Task: estimate the DFT-r2SCAN result for Ta2Hf3VC3 (P3m1).
Answer: volume 14.5 Å³ per atom

Task: estimate the revM06 result for ZnMgTe2 (R3m).
Answer: volume 30.9 Å³ per atom

Q: What does MS-PBEl give for Au2RbCs3P2 (Pm)?
A: The volume is 36.5 Å³ per atom.

Task: estimate the SevenNet-l3i5 (machine-learned potential) result for TiMg2O4 (P-3m1).
Answer: volume 11.6 Å³ per atom

Task: estimate the DFT-r2SCAN result for GaRh2BaAs (I4mm) (+0.5% biaxial strain in the (100) plane).
Answer: volume 21.5 Å³ per atom

Q: What does MS2 give for SnZnP2 (P-4m2) (+2% biaxial strain in the (001) plane)?
A: The volume is 22.9 Å³ per atom.

Task: estimate the HISS result for Si4CGe3 (P3m1).
Answer: volume 18.2 Å³ per atom

Task: estimate the optB88-vdW result for YCa2S3 (P-3m1).
Answer: volume 22.2 Å³ per atom